compound, case, functional, remark, "Be segregation energy relative to the film centre, negative when favourable [eV per Be]"
polar o-phase (Pca21) ZrO₂ (001) film with 6 layers of metal ions and vacuum on both sides, "P ∥ c, 1×2 supercell of area 53 Å², 2 OH⁻/H⁺ adsorbate pairs on the +/− polar faces, 1 Be on Zr sites plus 1 V_O, dopants in the first cation layer at the + face", r2SCAN+rVV10, this method missed its lab check; includes a lasting rearrangement of the host; includes a rearrangement of a face with the dopants in the middle, -0.726
unsupported 6-cation-layer slab model of the rutile (P42/mnm) TiO₂ (110) surface, "2×1 surface cell, unpassivated surfaces, 1 Be_Ti and 1 V_O per 38 Å² supercell, dopants in the first (outermost) cation layer", r2SCAN on r2SCAN+rVV10 geometries, the same calculation in r2SCAN+rVV10 missed its lab check, -0.626